a-(SiO2)0.524(Y2O3)0.22(MgO)0.256 / r²SCAN (remark: a learned potential made the glass) / formation energy -3.271 eV per atom